Calculated properties

Compound; Space group; System; Method; Remark; Result
triclinic Hg2Cd3ZnS4Se2; P1; -; r2SCAN; -; "hole mass (harmonic mean over directions) 0.234 m_e; energy of mixing from Cd3Hg3S4Se2 and Zn3Cd3S4Se2 in the P1 structure -6.273 meV/atom"
tetragonal Al2Au7Mg; I4/mmm; -; PET-MAD-S 1.6 (machine-learned potential); -; lowest optical phonon at the zone centre (negative if imaginary) 40.10 cm⁻¹
monoclinic Al2CuTi3; P2/m; -; PBEsol; without LO-TO splitting; highest zone-center phonon frequency 355 cm-1
orthorhombic RhScAs; Pnma; (001) surface plane, 11.2 Å film; SG4; -; density of states within about 0.2 eV of the Fermi level 0.770 states/eV per atom
Ta2MoN3; P-6m2; (11-20) surface, 7.3 Å film; r2SCAN; -; work function 4.6 eV
hexagonal Nb2TiN3; P-6m2; -; r2SCAN; -; density of states within about 0.4 eV of the Fermi level 0.418 states/eV per atom
hexagonal Bi2IrZr6; P-62m; -; PET-OMat-S (machine-learned potential); -; "shear modulus (Hill average) 43.99 GPa; Young's modulus (Hill average) 115.7 GPa; elastic constant C11 159.5 GPa; elastic constant C12 78.00 GPa; elastic constant C13 82.53 GPa; elastic constant C33 135.2 GPa"
TaMnPt2; I4/mmm; (100) surface, 7.7 Å film; PBEsol+DMFT; -; theoretical band gap 0.0 eV
Rb2In2As2O; C2/m; -; LDA; doubtful: it includes the strain energy of another functional's geometry; formation energy -0.8 eV/atom
tetragonal Ag4LaMg5; P4/mmm; neutral Ag interstitial (Ag_i), 40-atom cell; rev-vdW-DF2; -; density of states within about 0.4 eV of the Fermi level 0.393 states/eV per atom
fergusonite NbGdO4; -; vanadium dopant on a Nb site, 1 in 4; optPBE-vdW; -; "net spin moment of the cell 28 μB; largest spin moment on one atom 6.772 μB"
Nb4Mo; I4/m; (101) surface, 8.8 Å film; r2SCAN; -; surface energy 2.8 J/m2
monoclinic SnBa2Te3; C2/c; (001) surface plane, 9.0 Å film; HISS; doubtful: it includes the strain energy of another functional's geometry; surface energy 0.3 J/m2
orthorhombic ScTeI; Pmmn; -; PET-MAD-S 1.6+D3(BJ) (machine-learned potential); -; volume 33 Å³/atom
rhombohedral ZrS2; R-3m; 2D slab, 3 layers; r²SCAN+D3(BJ); -; mean electron effective mass 0.51 m_e
AlB5N6; C2; (100) surface, 11.9 Å film; HISS; -; ionization energy 8.3 eV